compound & system & theory & remark & unsigned ¹¹⁵In QCC (C_Q), avg. of 26 In sites [MHz] & ¹¹⁵In C_Q magnitude (min. of 26 In sites) [MHz] & largest absolute ¹¹⁵In quadrupole coupling constant C_Q among 26 sites where the atom is In [MHz] & ¹¹⁵In NQCC (C_Q) magnitude scatter (1σ, N = 26 In sites) [MHz] & site-averaged magnitude of C_Q for ¹¹⁵In coordinated to 3 O (10 sites) [MHz] & site-averaged magnitude of C_Q for ¹¹⁵In coordinated to 4 O (11 sites) [MHz] \\
\hline
low-density a-InGaZnO$_{4}$ model with ρ = 5.53 g·cm⁻³ & metal with a share of the trapped electrons at an O vacancy holding one H (charge -1; with two electrons trapped on metals) & DFT (r2SCAN) & such values missed their lab check, which had only other elements; a learned potential made the glass; some sites may ionize in a larger cell; some sites aren't minima in HSE06; some sites include a lasting rearrangement of the glass; most sites are probably less stable than at charge +1 & 334 & 162 & 567 & 115 & 367 & 276 \\